DFT results

Ge_{N} in AlN (charge +1, spin 1, about Cs symmetry, nucleus: N with 4 Al at 1.87 to 1.91 Å, 3.14 Å from the atom with the most spin, mean of 2 alike) was studied in HSE06, where its smallest-magnitude principal value of the ¹⁴N hyperfine tensor equals 4.50 MHz, its ¹⁴N HFC principal value Aii (second largest in magnitude) equals 4.52 MHz, its A(¹⁴N) principal value (largest in magnitude) equals 10.7 MHz and its core-polarization contribution to the ¹⁴N isotropic hyperfine coupling constant equals -1.92 MHz.